According to DFT-PBEsol, CaBi2ZrO6 (space group R3) (remark: without LO-TO splitting) has a highest optical phonon frequency at Γ of 629 1/cm.
At the DFT-r2SCAN level, tetragonal ZnAuY4 (space group P4/mmm, tetragonal) (remark: without LO-TO splitting) shows a highest optical phonon frequency at Γ of 143 1/cm.
According to GFN1-xTB (tight binding), orthorhombic Ge7Sn3 (space group Imm2, orthorhombic) (remark: without LO-TO splitting) has a highest optical phonon frequency at Γ of 234 1/cm.
At the DFT-r2SCAN level, trigonal GaTaHfC (space group P-3m1, trigonal) ((11-20) biaxial strain, ε = +0.5%) (remark: without LO-TO splitting) shows a highest optical phonon frequency at Γ of 642 1/cm.
According to DFT-r2SCAN, Ta5Fe (space group P4/mmm) (+2.4% biaxial strain in the (100) plane) (remark: without LO-TO splitting) has a highest optical phonon frequency at Γ of 220 1/cm.
According to GAM, trigonal Zn2SeTe (space group P3m1, trigonal) (remark: without LO-TO splitting) has a highest optical phonon frequency at Γ of 205 1/cm.
At the DFT-r2SCAN level, Cd2MgZn3Se6 (space group P1) (on the lattice of Cd2MgZn3S6) (remark: without LO-TO splitting) shows a highest optical phonon frequency at Γ of 375 1/cm.
According to MACE-MPA-0 (machine-learned potential), monoclinic Mo2Ta2CN3 (space group Pm, monoclinic) (remark: without LO-TO splitting) has a highest optical phonon frequency at Γ of 576 1/cm.
At the DFT-r2SCAN level, tetragonal manganese aluminum (space group P4/mmm, tetragonal) (at 10 GPa) (remark: doubtful; without LO-TO splitting) shows a highest optical phonon frequency at Γ of 362 1/cm.
According to Stillinger-Weber (force field), rhombohedral cadmium selenide (space group R3m, rhombohedral) (remark: without LO-TO splitting) has a highest optical phonon frequency at Γ of 260 1/cm.
According to DFT-HSE06, hexagonal Pt5W (space group P-62m, hexagonal) (+3% [1-100] uniaxial strain) (remark: without LO-TO splitting) has a highest optical phonon frequency at Γ of 189 1/cm.
At the PET-OMat-S (machine-learned potential) level, Mn2AlGe (space group I4mm) (remark: without LO-TO splitting) shows a highest optical phonon frequency at Γ of 383 1/cm.
According to rVV10, rhombohedral CSbO3 (space group R-3m, rhombohedral) (cell parameters taken from CBiO3) (remark: without LO-TO splitting) has a highest optical phonon frequency at Γ of 1391 1/cm.
According to DFT-r2SCAN, MgGaAlSe2Te2 (space group C2) (remark: without LO-TO splitting) has a highest optical phonon frequency at Γ of 354 1/cm.
At the PET-OMat-S (machine-learned potential) level, hexagonal Zr2S (space group P63/mmc, hexagonal) (remark: without LO-TO splitting) shows a highest optical phonon frequency at Γ of 314 1/cm.
According to DFT-PBEsol, monoclinic monocalcium aluminate (space group P21/m, monoclinic) (-1.2% [100] uniaxial strain) (remark: without LO-TO splitting) has a highest optical phonon frequency at Γ of 729 1/cm.